{"formula": "monoclinic zirconium oxide", "sg": "P2₁/c", "case": "oxygen vacancy neighboring a substitutional lanthanum impurity at the zirconium site (V_O–La_Zr), charge -2, spin 1/2, on the O site with 3 Zr at a mean 2.09 Å, about C1 symmetry, nucleus: Zr with 7 O at 2.06 to 2.26 Å, 3.55 Å from the atom with the most spin", "xc": "PBEsol on HSE06 geometries", "remark": "not checked against measurements", "⁹¹Zr quadrupole coupling constant C_Q [MHz]": -21.7}
{"formula": "ordered Hf₀.₅Zr₀.₅O₂", "sg": "Pc", "case": "substitutional tantalum impurity at the hafnium site neighboring a substitutional nitrogen impurity at the oxygen site (Ta_Hf–N_O), polar orthorhombic phase, Hf and Zr in alternate (001) planes, charge +1, spin 1/2, on the O site with 2 Hf and 1 Zr at a mean 2.11 Å, about C1 symmetry, nucleus: Zr with 6 O at 2.03 to 2.26 Å and 1 N at 2.28 Å, 2.28 Å from the atom with the most spin", "xc": "hybrid DFT (HSE06)", "remark": "not checked against measurements; this charge is never the stable one", "⁹¹Zr quadrupole coupling constant C_Q [MHz]": -24.3, "η": 0.54}